At the r2SCAN level, Yb3Ni13B2 (P6/mmm) shows a Ni–B nearest-neighbor distance of 2.01 Å, a nearest-neighbour Ni–Ni distance of 2.40 Å, an Yb–B nearest-neighbor distance of 2.83 Å and an Yb–Ni nearest-neighbor distance of 2.83 Å. According to r²SCAN+rVV10, Na2HgSnSe4 (I-4) has a Sn–Se nearest-neighbor distance of 2.53 Å, a Hg–Se nearest-neighbor distance of 2.66 Å and a Na–Se nearest-neighbor distance of 2.82 Å.